formula	space group	case	theory	result
Zr5Ge3	Pnma, orthorhombic	-	r²SCAN	E_f -0.8 eV/atom
MnFeNi4Rh2	P4mm, tetragonal	neutral Fe monovacancy	r²SCAN	change in net magnetic moment per vacancy -2.08 μ_B